Calculated properties

DFT-PBE run on CdZnGeO4 in Pmma finished: volume = 12 Å³ per atom
PET-OMat-S (machine-learned potential) run on ZnCdGeSiO6 in #146, uniaxial [0001] strain of +3%, laterally clamped finished: energy relative to the unstrained cell = 0.585 meV/atom, uniaxial stress, positive in tension = -0.381 GPa
PBE+D3(BJ) run on W4S7Se in P3m1, at 0.5 GPa finished: theoretical smallest direct gap = 1.411 eV
DFT-PBE run on YScAlN3 in P3m1, -0.8% uniaxial strain along [1-100] finished: volume = 12 Å³ per atom
DFT-PBE run on Mg2Pb3Se5 in #139, uniaxially strained by +1.6% along [100] finished: hole mass (harmonic mean over directions) = 0.228 m_e, energy relative to the unstrained cell = 1.259 meV/atom, uniaxial stress, positive in tension = 0.950 GPa
PET-MAD-S 1.6 (machine-learned potential) run on NbMoN2 in P-3m1, +3% biaxial strain in the (0001) plane finished: volume = 11 Å³ per atom
DFT-PBEsol run on AlGaZnO4 in R3m finished: energy of formation = -2.1 eV per atom
GLLB-SC run on MgCd2HgSe4 in #8 finished: mean electron mass = 0.12 electron masses
DFT-r2SCAN run on Ga3AsSb2 in P3m1 (remark: doubtful: it includes the strain energy of another functional's geometry) finished: energy of formation = -0.3 eV per atom
PBE+D3(BJ) run on HfSeTe in #10, uniaxially strained by -2.4% along [100] finished: lowest optical phonon at the zone centre (negative if imaginary) = 45.64 cm⁻¹
PET-MAD-S 1.6 (machine-learned potential) run on YScAlInN4 in #8, uniaxially strained by +2.4% along [001] finished: energy relative to the unstrained cell = 3.356 meV/atom, uniaxial stress, positive in tension = 3.725 GPa
DFT (LDA) run on ZnCu2O3, ultrathin sheet finished: work function = 5.1 eV
DFT-PBEsol run on MgCdZn2O4 in #38 finished: hole mass (harmonic mean over directions) = 0.482 m_e
DFT-PBEsol run on Hf2GeSiO8 in I-4, at 6 GPa finished: volume = 10 Å³ per atom
DFT-HSE06 run on TlPbI3 in Pm-3m, at 4 GPa finished: theoretical smallest direct gap = 1.307 eV [experiment: TlPbI3 (Cmcm) at ambient pressure: band gap = 2.3 eV]
DFT-r2SCAN run on KSn2Br5 in #140 finished: lattice constant a = 8.407 Å, lattice constant c = 14.68 Å, density = 4.327 g/cm³, mean distance to the nearest neighbour = 2.889 Å
rev-vdW-DF2 run on HfSTe in #164 finished: volume = 26 Å³ per atom
rigid-ion Morse (force field) run on Sc2TiSiO7 in #8, under biaxial strain of -1.2% in the (001) plane finished: energy relative to the unstrained cell = 2.171 meV/atom, mean in-plane stress, positive in tension = -2.388 GPa
DFT-PBE run on MgZn2O3 in #8 finished: volume = 12 Å³ per atom
DFT-r2SCAN run on Ti3Co3SnSi2 in #189, constrained to the Ti3Co3GeSi2 lattice finished: mean distance to the nearest neighbour = 2.349 Å, mean distance from the Sn site to its 9 nearest neighbours = 2.560 Å
rev-vdW-DF2 run on WV3Se2Te6 in #156 finished: volume = 24 Å³ per atom
PET-MAD-S 1.6 (machine-learned potential) run on AgTe in F-43m, on the lattice of AgSe (remark: without LO-TO splitting) finished: top optical phonon = 214 cm⁻¹
DFT-PBEsol run on ZrNi7Si8 in Amm2, on the lattice of ZrTi7Si8 finished: mean distance to the nearest neighbour = 2.357 Å, mean distance from the Ni site to its first shell of neighbours = 2.750 Å
SevenNet-l3i5 (machine-learned potential) run on AgCu2Al in #156 finished: volume = 14 Å³ per atom